EAM (force field) predicts that Co1 Pt3 (R-3m, #166) (remark: without LO-TO splitting) has an ω_max(Γ) of 246 cm-1.